Computed values

| compound | space group | case | functional | result |
|---|---|---|---|---|
| Ga₂AlB₂P₅ | Cm, no. 8 | (010) surface plane, 7.1 Å film | r2SCAN+D4 | calculated minimum direct band gap 1.291 eV |
| FrLiPo | P4/nmm, no. 129 | (100) surface plane, 10.3 Å film | PET-MAD-S 1.6 (machine-learned potential) | surface energy σ 0.27 J/m^2 |
| SrRhCoSi₂ | I-4m2, no. 119 | (100) surface plane, 4.0 Å film | LDA | WF 4.01 eV |
| Rh5Co8Ni3 | P3m1 | - | LDA (VWN) | D(E) averaged from about 0.4 eV below to about 0.4 eV above E_F 1.243 states/eV per atom; spin polarization near E_F -23.48 %; largest local spin magnetic moment μ_spin 1.792 μB |